We ran r²SCAN+rVV10 with HSE06 band edges on CuTe(001) [Pmmn] deposited on B(10-11) [R-3m] (remark: this method failed a lab check: a barrier's change between two metals on one substrate) and found that its barrier height Φ_Bn is 1.73 eV and its barrier height Φ_Bp is 0.320 eV.
We ran r²SCAN+rVV10 with HSE06 band edges on a CdSe(10-10) [P6_3mc]/BP(100) [F-43m] heterostructure and found that its ΔE_v (CdSe relative to BP) is -0.428 eV and its ΔE_c (CdSe relative to BP) is -0.921 eV.
We ran r²SCAN+rVV10 on RbYS2(0001) [R-3m] with a SrIn2P2(0001) [P6_3/mmc] overlayer, coincidence cell 2 and found that its work of separation per unit area is 0.245 J/m^2, its closest atomic contact across the interface is 3.80 Å and its interfacial dipole energy is 2.42 eV.
When ZrO2(100) [P4_2/nmc] with a ZnO(11-20) [P6_3mc] overlayer, coincidence cell 2 is calculated with r²SCAN+rVV10, the work of separation per unit area is 1.35 J/m^2, the closest atomic contact across the interface is 1.87 Å and the interfacial dipole energy is 1.09 eV.
We ran r²SCAN+rVV10 on F-43m ZnS(110) on I4mm BaSrTi2O6(110) [perovskite (100)], fit 2 and found that its work of separation per unit area is 0.593 J/m^2, its closest atomic contact across the interface is 2.04 Å and its interfacial dipole energy is 1.18 eV.
We ran r²SCAN+rVV10 with HSE06 band edges on a bilayer with MgPSe3 on top of BiOBr (remark: this method failed a lab check: barrier for holes) and found that its ΔE_v (BiOBr relative to MgPSe3) is -1.36 eV.
We ran r²SCAN+rVV10 on Si(100) [Fd-3m] with a Ba2In2O5(100) [Ima2] overlayer and found that its work of separation per unit area is 2.71 J/m^2, its closest atomic contact across the interface is 1.65 Å and its interfacial dipole energy is -1.22 eV.
When Im-3m Fe(110) on Fm-3m Rh(111), fit 2 is calculated with r²SCAN+rVV10, the work of separation per unit area is 5.54 J/m^2, the closest atomic contact across the interface is 2.48 Å and the work function difference (Fe minus Rh) is -0.115 eV.
We ran r²SCAN+rVV10 with HSE06 band edges on I41/amd In2S3(001) on Pna21 CdP2(100) and found that its ΔE_v (In2S3 relative to CdP2) is -1.35 eV and its ΔE_c (In2S3 relative to CdP2) is -1.54 eV.
When AgInO2(01-12) [R-3m] with a BaHI(001) [P4/nmm] overlayer is calculated with r²SCAN+rVV10, the work of separation per unit area is 0.360 J/m^2, the closest atomic contact across the interface is 3.19 Å and the interfacial dipole energy is -0.309 eV.
We ran r²SCAN+rVV10 with HSE06 band edges on Nb3Si2(100) [P4/mbm] deposited on GaN(110) [F-43m] (remark: this method failed a lab check: a barrier's change between two metals on one substrate) and found that its barrier height Φ_Bn is 0.719 eV and its barrier height Φ_Bp is 2.28 eV.
When a PtS(101) [P4_2/mmc]/Cs2ZrCl6(110) [Fm-3m] heterostructure is calculated with r²SCAN+rVV10 with HSE06 band edges, the ΔE_v (PtS relative to Cs2ZrCl6) is 2.85 eV and the ΔE_c (PtS relative to Cs2ZrCl6) is -0.505 eV.
We ran r²SCAN+rVV10 with HSE06 band edges on In(101) [I4/mmm] deposited on Y2O3(110) [Ia-3] (remark: this method failed a lab check: a barrier's change between two metals on one substrate) and found that its barrier height Φ_Bn is 1.69 eV and its barrier height Φ_Bp is 3.99 eV.
We ran r²SCAN+rVV10 with HSE06 band edges on I41/amd TiO2(101) on Pnnm OsP2(010), fit 2 and found that its ΔE_v (TiO2 relative to OsP2) is -2.01 eV and its ΔE_c (TiO2 relative to OsP2) is 0.208 eV.
We ran r²SCAN+rVV10 on BaSiN2(010) [Cmce] with a Bi(01-12) [R-3m] overlayer (remark: this method failed a lab check: work of separation) and found that its work of separation per unit area is 0.499 J/m^2.
We ran r²SCAN+rVV10 on Im-3m Ir3Ge7(110) on P-4m2 InGaAs2(100) [zincblende (110)] (remark: this method failed a lab check: work of separation) and found that its work of separation per unit area is 1.53 J/m^2.